DFT results

rev-vdW-DF2 gives C(ads) on Ir(111) predosed with O to 9.7 atoms per nm² (1.03 nm² cell) (remark: the layer rearranges into a higher form than its reference, and a lower one may exist; the search may have missed a lower arrangement of the layer) a minimum adsorbate–surface C–Ir distance of 1.91 Å.